First-principles data

Experiment gives TiO2 (phase not stated) a density of 4.25 g/cm³ (theoretical density).
Task: estimate the r2SCAN+U result for TiO2 in P-31m (no spin).
Answer: ρ 4.32 g/cm³

Q: What does r2SCAN+U give for Cs2NiFeO4 in P-1?
A: The ρ is 5.21 g/cm³ and the ΔE vs. competing phases is 189 meV per atom.

Task: estimate the r²SCAN result for Tl₂Fe₃O₃(AsO₄)₂ in No. 5.
Answer: ρ 4.96 g/cm³ and cohesive energy (E_coh) 4.39 eV/atom

Q: What does r²SCAN give for Ag₂PbS₂ in No. 164?
A: The ρ is 7.26 g/cm³, the ΔE vs. competing phases is 26 meV per atom and the cohesive energy (E_coh) is 3.21 eV/atom.

Task: estimate the r²SCAN result for ZnRhF₆ in No. 148.
Answer: ρ 4.79 g/cm³, ΔE vs. competing phases -46 meV per atom and cohesive energy (E_coh) 3.57 eV/atom

Task: estimate the r²SCAN result for Ti₂Ni₅Pt in No. 12.
Answer: ρ 10.04 g/cm³, ΔE vs. competing phases 14 meV per atom, cohesive energy (E_coh) 5.34 eV/atom and D(EF) 0.19 per eV per atom

Task: estimate the r2SCAN+U result for Mg3Ni2F12 in Cmmm.
Answer: ρ 3.70 g/cm³ and ΔE vs. competing phases 29 meV per atom

Task: estimate the PBE+U result for Co₂Mn₃F₁₀ in No. 12.
Answer: ρ 3.82 g/cm³

Task: estimate the r²SCAN result for Li₂AuF₅ in No. 2.
Answer: ρ 4.88 g/cm³, ΔE vs. competing phases 76 meV per atom and cohesive energy (E_coh) 3.53 eV/atom

Task: estimate the r²SCAN result for Fe₃GaN in No. 166.
Answer: ρ 7.49 g/cm³, ΔE vs. competing phases 175 meV per atom, cohesive energy (E_coh) 4.41 eV/atom and D(EF) 0.19 per eV per atom

As measured, NH4H2PO2 (Cmme) has a density of 1.634 g/cm³ (298 K).
Task: estimate the PBE result for NH4H2PO2 in Cmme.
Answer: ρ 1.40 g/cm³, ΔE vs. competing phases 27 meV per atom and cohesive energy (E_coh) 3.65 eV/atom

Q: What does r²SCAN give for LaCrC₂ in No. 38?
A: The ρ is 6.03 g/cm³.

Task: estimate the r²SCAN result for Li₂BeF₄ in No. 164.
Answer: ρ 2.57 g/cm³, ΔE vs. competing phases 23 meV per atom and cohesive energy (E_coh) 4.80 eV/atom

Q: What does PBE give for alpha-NaFeO2-type SrHfN₂ in No. 166?
A: The ρ is 8.44 g/cm³, the ΔE vs. competing phases is 25 meV per atom and the cohesive energy (E_coh) is 5.98 eV/atom.

In experiments on ZnIn2S4 (Fd-3m), the density is 4.74 g/cm³ (spinel, prepared at 40 kbar and 670 K, quenched).
Q: What does r2SCAN+rVV10 give for cubic spinel ZnIn₂S₄?
A: The ρ is 4.72 g/cm³, the ΔE vs. competing phases is -9 meV per atom and the cohesive energy (E_coh) is 3.59 eV/atom.

Q: What does r²SCAN give for Sc₂TcO₅ in No. 12?
A: The ρ is 4.85 g/cm³, the ΔE vs. competing phases is 10 meV per atom and the cohesive energy (E_coh) is 6.59 eV/atom.

Task: estimate the r²SCAN result for Rb2AuSn in Cmcm.
Answer: ρ 5.06 g/cm³, ΔE vs. competing phases 62 meV per atom, cohesive energy (E_coh) 2.34 eV/atom and D(EF) 0.62 per eV per atom

Task: estimate the r2SCAN+rVV10 result for CsCuCoF₆ in No. 4.
Answer: ρ 4.63 g/cm³ and cohesive energy (E_coh) 4.06 eV/atom

Q: What does PBE give for PrAlSi in No. 109 (NM calculation)?
A: The ρ is 4.91 g/cm³ and the D(EF) is 0.07 per eV per atom.

Task: estimate the r2SCAN+rVV10 result for KOH·4H₂O in No. 109 (NM calculation).
Answer: ρ 1.83 g/cm³ and cohesive energy (E_coh) 3.57 eV/atom

Q: What does r²SCAN give for SrCa₃Cu in No. 63?
A: The ρ is 2.42 g/cm³, the ΔE vs. competing phases is 53 meV per atom, the cohesive energy (E_coh) is 2.38 eV/atom and the D(EF) is 1.07 per eV per atom.

Q: What does r²SCAN give for HfPt5P in P4/mmm?
A: The ρ is 17.79 g/cm³, the ΔE vs. competing phases is 2 meV per atom, the cohesive energy (E_coh) is 6.31 eV/atom and the D(EF) is 0.35 per eV per atom.

Q: What does r2SCAN+rVV10 give for BiGeTe₃ in No. 162?
A: The ρ is 6.48 g/cm³, the ΔE vs. competing phases is -38 meV per atom and the cohesive energy (E_coh) is 3.01 eV/atom.

Q: What does r²SCAN give for V₃Zn₅Al₄ in No. 139?
A: The ρ is 5.84 g/cm³, the ΔE vs. competing phases is 3 meV per atom, the cohesive energy (E_coh) is 3.18 eV/atom and the D(EF) is 0.33 per eV per atom.